Computed values

## Ba$_{3}$CdF$_{8}$ (No. 221)
LDA results
cell volume per atom: 17.0 Å^3/atom